First-principles data

Mn2Ni in I4/mmm by PET-OMat-S (machine-learned potential) (remark: not the ground state) → compression modulus 112 GPa
trigonal ordered In$_{0.5}$Ga$_{0.5}$Sb in P3m1 by PBE → compression modulus 39 GPa
tetragonal hafnium niobium carbide HfNbC$_2$ in P4/mmm, using the TaNbC$_2$ cell parameters by PBE → compression modulus 341 GPa
trigonal WTa$_2$Si$_3$C$_6$ in P3m1 by PET-OMAD-S (machine-learned potential) → compression modulus 214 GPa
tetragonal Al$_6$GaBAs$_8$ in P$\bar{4}$2m by PET-OMAD-S (machine-learned potential) → compression modulus 72 GPa
monoclinic indium scandium oxide InScO$_3$ in C2/m by SevenNet-l3i5 (machine-learned potential) → compression modulus 135 GPa
rhombohedral Cu1 P1 Te2 in R-3m by PET-OMat-S (machine-learned potential) → compression modulus 68 GPa
rhombohedral lutetium aluminum oxide LuAl$_3$O$_6$ in R$\bar{3}$ by SevenNet-l3i5+D3(BJ) (machine-learned potential) → compression modulus 200 GPa
rhombohedral GaB$_4$N$_5$ in R3m by PET-MAD-S 1.6 (machine-learned potential) → compression modulus 306 GPa
cubic magnesium zinc nitride Mg$_3$ZnN in Pm$\bar{3}$m by PBE → compression modulus 71 GPa
In2GaAlSb4 in Pmm2 by r2SCAN+D3(BJ) → compression modulus 51 GPa
beta-InSe in P6$_3$/mmc by PBE+D3(BJ) → compression modulus 27 GPa; vs lab value: InSe (phase not stated): bulk modulus = 24 GPa
PbSi3C2Ge2 in Pm by PET-OMat-S (machine-learned potential) → compression modulus 66 GPa
orthorhombic zirconium vanadium nitride ZrVN in Pmn2$_1$ by MACE-MPA-0 (machine-learned potential) → compression modulus 181 GPa
tetragonal yttrium aluminum nitride Y$_4$AlN$_5$ in I4/mmm by SevenNet-0 (machine-learned potential) → compression modulus 161 GPa
cubic titanium palladium platinum silicide Ti$_4$PdPt$_3$Si$_4$ in P$\bar{4}$3m by PBEsol → compression modulus 175 GPa